Simulation summary

formula, space group, system, functional, ΔQ in the one-dimensional configuration coordinate diagram (+3/+2) [amu^½ Å], maximum displacement of any atom between the q = +3 and q = +2 geometries [Å]
monoclinic HfO2, P21/c, "interstitial Mo, net spin 1 μB at charge +3 and 2 μB at charge +2, in a metastable form at charge +2", hybrid DFT (HSE06), 4.98, 0.34